First-principles data

trigonal Cu3W2Ti2 (space group P3m1) (on the lattice of Ta2Ti2Cu3) was studied in DFT-HSE06, where its calculated bandgap energy equals 0.00 eV.
Within DFT-HSE06, hexagonal BiAgCa (space group P63mc) (at 4 GPa) is found to have a calculated bandgap energy of 0.21 eV.